DFT results

At the vdW-DF2 level, ZrIr3Ge4 in Pm shows a density of states within about 0.2 eV of the Fermi level of 0.457 states/eV per atom.
According to hybrid DFT (HSE06), LiBGeS4 in No. 82 (ordered, space group I-4, 78% unlike pairs) has a computed band gap of 2.59 eV.